BaCa₂LaAg₄ in R3̄m, point defect Sr_Ba, 1 in 4
functional: PET-OMat-S (machine-learned potential)
substitution energy: -0.14 eV

Nb₂CN in P6̄m2, point defect Si_C, 1 in 8
functional: TM
remark: doubtful: it includes the strain energy of another functional's geometry
substitution energy: 3.79 eV

spinel MnFe₂O₄, point defect Pt_Fe, 1 in 8
functional: DFT (PBEsol)
remark: doubtful
substitution energy: 3.52 eV

L12 PtCu₃, point defect Li_Pt, 1 in 8
functional: r2SCAN meta-GGA
substitution energy: 0.41 eV

hexagonal CdTe, point defect Ge_Te, 1 in 18
functional: SevenNet-0 (machine-learned potential)
substitution energy: 1.88 eV

Zr₅Te₆ in P3̄m1, point defect Y_Zr (site 1 of 4), 1 in 15
functional: PET-OMat-S (machine-learned potential)
substitution energy: -0.48 eV

La₂Zr₂GeO₉ in C2/m, point defect S_O (site 7 of 7), 1 in 18
functional: r2SCAN meta-GGA
substitution energy: 3.13 eV

Sr₂Pt₄Ga₃Bi in C222, point defect Sn_Ga (4-fold site), 1 in 9
functional: DFT (PBEsol)
substitution energy: 0.04 eV